In-Ga-Zn oxide (amorphous, 1:1:2 metal atomic ratio), H on metal at an O vacancy holding two H (charge 0) / HSE06 on r2SCAN geometries (remark: such values missed their lab check, which had only other elements; a learned potential made the glass; some sites include a lasting rearrangement of the glass) / size of the quadrupole coupling C_Q of ²H (mean over 10 sites): 0.069 MHz / size of the quadrupole coupling C_Q of ²H (lowest of 10 sites): 0.052 MHz / size of the quadrupole coupling C_Q of ²H (highest of 10 sites): 0.089 MHz / scatter (1σ) of the size of the quadrupole coupling C_Q of ²H (over 10 sites): 0.012 MHz
Si0.5Ge0.5(100)-(2×1), with one H on each dimer atom, etch step (*Ge)2Ge(OH)2 + H2O(g) + H2O(g) → (*Ge)Ge(OH)3 + *GeH + H2O(g) (H2O breaking the Ge-Ge back bond, with a second H2O as the proton's relay; once the site has reacted with 1 H2O), 1.22 nm² cell / transition-state theory on ωB97M-V//r2SCAN+rVV10 (remark: r2SCAN+rVV10 missed its lab check on barriers; a lower path may exist; one random arrangement of the alloy) / log10 of the rate constant of crossing the barrier in s⁻¹ (from the adsorbed state, 25 °C): -26.2 / log10 of the rate constant of crossing the barrier in s⁻¹ (from the adsorbed state, 250 °C): -9.8 / log10 of the rate constant of crossing the barrier in s⁻¹ (from the adsorbed state, 600 °C): -1.1
OH-terminated amorphous InGaZnO<sub>4</sub> (6.9 OH nm⁻²), intact adsorbed Si(OEt)4, adsorbed at an areal density of 0.86/nm² / r2SCAN on r2SCAN+rVV10 geometries (remark: one small patch, and a learned potential made the glass; the surface is metastable, as it has a lower form; partly dissociated, with a bond stretched by over 18%; a bond of the surface opens) / shift of the vacuum level by the adsorbate (relative to the adsorbate-free surface): -0.15 eV
N-incorporated SiO<sub>2</sub> on the polar surfaces of 4H-SiC, Si atom (bonded to 4 O at 1.59 to 1.65 Å; 1.7 Å into the amorphous SiO2 from the interface at the C face (000-1) of 4H-SiC) in a stack / r2SCAN ΔSCF on HSE06 geometries (remark: atoms' shifts narrowly missed their lab check; one small model of the interface; the frozen core made Si's shifts 12% too large in test molecules; includes this model's interface dipole) / core-level Si 2p binding-energy shift (relative to the mean line inside the 4H-SiC): 2.51 eV
antiparallel-stacked PtS<sub>2</sub> bilayer (interlayer sliding, AbC AcB → AbC BaC), vertical pressure P<sub>z</sub> = 1 GPa, site labels in bottom-up order, uppercase anions / r2SCAN+rVV10 (remark: not checked against measurements) / energy of a shear domain wall (Frenkel-Kontorova model): 1.079 eV/nm / energy of a tensile domain wall (Frenkel-Kontorova model): 1.794 eV/nm / width of a tensile domain wall (Frenkel-Kontorova model): 4.63 nm
HZO (HfZrO<sub>4</sub>) [Pc, #7], Pt at the Hf position (Pt<sub>Hf</sub>), spin magnetic moments of 1 and 0 μB in charge states -3 and -4, respectively / HSE06 (remark: it has rearranged away from the named sites; one charge is never the lowest (negative U); one vibration describes it poorly; such values missed their lab check) / Huang Rhys factor (charge -3, from the geometry of charge -4): 94 / effective phonon energy (charge -3, along the -3/-4 configuration coordinate): 13 meV / Huang Rhys factor (charge -4, from the geometry of charge -3): 70 / effective phonon energy (charge -4, along the -3/-4 configuration coordinate): 18 meV
gas-phase ion-pair formation e⁻ + AlH3(NCMe) → AlH3⁻ + MeCN⁺ + e⁻, NCMe: acetonitrile / CCSD(T)//ωB97X-D3(BJ) (remark: not checked against measurements) / thermochemical threshold energy at 0 K: 12.63 eV
the gas-phase addition OsO4 + H2 → OsH(O)3(OH) / ωB97X-D3(BJ) / Hirshfeld charge on the Os in the first reactant: 0.97 e / H-H distance (reacting bond in the second reactant): 0.76 Å / H-H Mayer bond order (reacting bond in the second reactant): 1.00
single Cu adatom on the Ta_0.75Ga_0.25 top layer of Ta(110) / r2SCAN+rVV10 (remark: the added element's arrangement is assumed) / distance to the nearest Ta atom (at the easiest hop's saddle): 2.52 Å / height above the clean surface's outermost atom (at the easiest hop's saddle): 1.96 Å / Bader charge (at the easiest hop's saddle): -0.38 e / magnitude of its Hirshfeld spin moment (at the easiest hop's saddle): 0.00 μB
indium-doped wurtzite AlN (8.33% of cation sites), (0001) film, equibiaxial strain -1%, one SQS realization (Al<sub>44</sub>In<sub>4</sub>N<sub>48</sub>), single polarization domain / PBEsol (remark: not checked against measurements) / elastic constant C11: 375 GPa / elastic constant C12: 146 GPa / elastic constant C13: 107 GPa / elastic constant C33: 372 GPa / elastic constant C44: 99 GPa
gaseous IrCl3(NH2), name: amidotrichloroiridium / ωB97X-D3(BJ) / highest Hirshfeld spin population on one Cl atom: 0.16 / Hirshfeld spin population on the amido ligand: -0.07
single gas-phase pair of neutral F and Pt atoms, most stable electronic state found, E = 0 for the dissociated atoms / scalar-relativistic ωB97M-V (remark: not checked against measurements; lacks spin-orbit coupling, which matters here) / interaction energy (0.8 Å apart): 186.0 eV / interaction energy (0.9 Å apart): 111.1 eV / interaction energy (1 Å apart): 66.14 eV / interaction energy (1.1 Å apart): 38.17 eV / interaction energy (1.2 Å apart): 20.73 eV / interaction energy (1.3 Å apart): 10.06 eV
monoclinic HfO<sub>2</sub>(010) film with W(110) top and bottom electrodes and 5.6 × 10¹⁴ cm⁻² of extra oxygen, O atom (bonded to 3 Hf at 2.04 to 2.12 Å; 2.8 Å from the defect's centre; 4.5 Å into the monoclinic HfO2(010) from the electrode's outer plane) at Cl on O's site (2.1 Å into the monoclinic HfO2(010) from the electrode's outer plane) in a stack / r2SCAN (remark: one small model of the interface; includes a wider rearrangement of the stack; atoms move off their sites) / Bader charge of O (ground state): -1.32 e / gain of electrons on the atom with a core hole (in the bands within about 1 eV of the Fermi level): 0.00
Si_Ga+H near the a-SiO<sub>2</sub>/a-InGaZnO<sub>4</sub> interface (model 2), 4.2 angstroms inside the InGaZnO<sub>4</sub> (amorphous) from interface 1 / HSE06 (remark: one site in one model; shallow levels aren't counted) / stable charge across the gap of amorphous InGaZnO4: 2 e
In-Ga-Zn oxide (amorphous, 1:3:6 metal atomic ratio), O atom (bonded to 1 In and 2 Zn at 1.95 to 2.03 Å), defect-free, melt-quenched sample 4 / r2SCAN with semicore states (remark: such values missed their lab check; a learned potential made the glass) / quadrupole coupling C_Q of ¹⁷O: 6.02 MHz
C at the (11-24)[1-100] symmetric tilt grain boundary in hcp Ru, one solute atom per 0.65 nm² / PBEsol (remark: only its sign in r2SCAN was checked against measurements) / Rice-Wang change in the work of separation per solute atom (negative if embrittling) (solute left where the cleavage finds it): -0.24 eV
a-HfO<sub>2</sub> surface, F surface density 6.7 nm⁻², reaction Hf(NH3)2* + 4 F* → Hf vacancy + HfF4(NH3)2(g) at a top Hf atom (originally bonded to 5 F and 1 O), cell area 1.19 nm² / r2SCAN+rVV10 (remark: not checked against measurements; a state may be metastable; one patch of a glass that a learned potential made; the surface is metastable, as it has a lower form) / desorption energy of the etch product: 4.45 eV
single gas-phase pair of neutral Li and Ag atoms, most stable electronic state found, E = 0 for the dissociated atoms / scalar-relativistic Hartree-Fock (remark: not checked against measurements) / interaction energy (0.35 Å apart): 834.8 eV / interaction energy (0.4 Å apart): 585.6 eV / interaction energy (0.45 Å apart): 421.5 eV / interaction energy (0.5 Å apart): 311.2 eV / interaction energy (0.6 Å apart): 181.5 eV / interaction energy (0.7 Å apart): 112.3 eV
amorphous SiO<sub>2</sub> surface with an OH density of 4.1 nm⁻², reaction O-H* + MoO2Cl2 → O-MoO2Cl* + HCl at a full inhibitor layer of butylphosphonic acid (bound by BuPO3H2 + OH* → PC4H10O3* + H2O; 3.4 per nm²), less one molecule per cell,, lateral cell area 1.45 nm², under 10 Pa of gas / transition-state theory on HSE06-D3(BJ)//r2SCAN+rVV10 (remark: not checked against measurements; an unconfirmed saddle; one patch of a glass that a learned potential made; the slab has a lower form; with estimated vibrations) / log10 of the rate constant of the reaction from the adsorbed state in s⁻¹ (400 °C): 5.0
amorphous In-Ga mixed oxide with a molar In-to-Ga ratio of 3:1, In atom (bonded to 6 O; 2.64 Å from the defect) at interstitial H (charge -1; as a hydroxyl; nearest metals In at 2.6 Å, In at 2.6 Å, In at 3.2 Å, Ga at 3.2 Å and In at 3.3 Å) / r2SCAN (remark: such values missed their lab check, which had only other elements; a learned potential made the glass; it may ionize in a larger cell; metals trap two of the electrons, and in HSE06 such forms are almost never as stable as charge +1) / quadrupole coupling C_Q of ¹¹⁵In: 135 MHz / field-gradient asymmetry η: 0.42
PdHf<sub>2</sub> [Fd-3m, #227], r2SCAN-relaxed structure / PBEsol + Boltzmann transport with a constant mean free path (remark: not checked against measurements; it has a gap, or nearly one, in some functional, so may be no metal) / transverse orbital magnetoresistance Δρ/ρ (averaged over three axes, with field times mean free path at 100 T nm): 2.6 % / transverse orbital magnetoresistance Δρ/ρ (averaged over three axes, with field times mean free path at 1000 T nm): 47 % / longitudinal orbital magnetoresistance Δρ/ρ (averaged over three axes, with field times mean free path at 100 T nm): 1.2 % / longitudinal orbital magnetoresistance Δρ/ρ (averaged over three axes, with field times mean free path at 1000 T nm): 13 %
gas-phase reaction Ta(NtBu)(NMe2)3 → Ta(NtBu)H(NMe2)2 + MeN=CH2 / PBE0-D3(BJ) (remark: not checked against measurements; the saddle lies below the separated products) / activation enthalpy at 298 K (one step): 189.4 kJ/mol / activation entropy at 298 K and 1 bar (one step): -11 J/(mol K)
gaseous FeF2(CO)2, name: dicarbonyldifluoroiron / ωB97X-D3(BJ) / zero-point energy: 0.472 eV / lowest harmonic wavenumber: 40 cm-1 / highest harmonic wavenumber: 2282 cm-1
wurtzite-type GaN with magnesium substituted on 12.5% and hafnium on 12.5% of the cation sites, zero external stress, random alloy modelled by one Ga<sub>36</sub>Mg<sub>6</sub>Hf<sub>6</sub>N<sub>48</sub> SQS / r2SCAN (remark: not checked against measurements) / static permittivity perpendicular to c (at fixed strain): 10.07 / static permittivity along c (at fixed strain): 12.26
hydroxylated anatase TiO<sub>2</sub>(001) bearing 4.7 terminal OH groups per nm², etch step *Ti + *OH + HBr(g) → *Ti-Br + H2O(g) (HBr turning OH into H2O), cell area 1.28 nm² / RPBE//r2SCAN+rVV10 (remark: not checked against measurements; other bonds change too) / reaction energy (from the separated reactants to the separated products, at the best site found): 0.02 eV
clean RuAl(110), surface Ru atom (bonded to H, 6 Al and 4 Ru; 0.1 Å above the adsorbate-free surface's top heavy atom; one of 2 alike) beside intact adsorbed GaEt3, adsorbed at an areal density of 1.00/nm² / RPBE ΔSCF on r2SCAN+rVV10 geometries (remark: its lab check passed, but had no case like this; partly dissociated, with a bond stretched by over 18%; its calibration, in a metal, may not carry over; at best metastable, as a reacted form is lower) / core-level Ru 3d5/2 binding energy (from the Fermi level, calibrated to one measured line): 278.60 eV
LaF3(0001), reaction La(CH3)* + F* + CH4(g) → La(CH3)2* + HF(g) at a top La atom (originally bonded to 9 F), 1.33 nm² cell / ωB97M-V//r2SCAN+rVV10 (remark: not checked against measurements) / reaction energy of the ligand's uptake: 2.99 eV
hafnium trichloride (HfCl<sub>3</sub>) [P6<sub>3</sub>/mcm, #193] / rev-vdW-DF2 (remark: has imaginary modes; open d shells are described poorly without a U) / energy of a C2/m structure above this one: 0.036 eV/atom / energy of a P-1 structure above this one: 0.004 eV/atom
tungsten disilicide (WSi<sub>2</sub>) [I4/mmm, #139], Li solute, rich limits from the elemental reference phases or the onset of spontaneous vacancy formation, neglecting secondary compound phases / PBEsol on r2SCAN geometries (remark: the same calculation in r2SCAN missed its lab check; may not be converged with the cell's size; this route is in doubt) / equilibrium activation energy of diffusion by Si vacancies, from its most stable site (W-rich): 2.50 eV / equilibrium activation energy of diffusion by Si vacancies, from its most stable site (Si-rich): 3.27 eV
magnesium oxide (MgO), As at the Mg position (As<sub>Mg</sub>), defect charge of +1 / PBEsol (partly with r2SCAN force constants) + T-matrix (remark: not checked against measurements; the defect's scattering is probably a little low; a weak resonance can come from the cell's size) / resonant phonon-scattering frequency: 4.7 THz
(0001) surface of β-Si<sub>3</sub>N<sub>4</sub> covered by 6.0 NH<sub>2</sub> and 6.0 NH per nm², reaction N-H* + MoCl5 → N-MoCl4* + HCl (first ligand exchange), surface supercell of 1.50 nm² / rev-vdW-DF2//r2SCAN+rVV10 (remark: not checked against measurements) / adsorption energy before reaction (negative if bound): -1.31 eV / reaction energy (from the separated reactants to the adsorbed products, before desorption): -0.86 eV
cubic yttrium oxide [Ia-3, #206], W interstitial defect (W<sub>i</sub>) / DD-RSH-CAM (remark: a lower state may be missing; spin-orbit coupling matters here, and is left out; less sure for a partly filled d or f shell; the host's gap may be too wide; this method missed its lab check) / transition level above valence band (+4/+3): 3.04 eV / transition level below conduction band (+4/+3): 4.04 eV / transition level above valence band (+1/0): 5.49 eV / transition level below conduction band (+1/0): 1.59 eV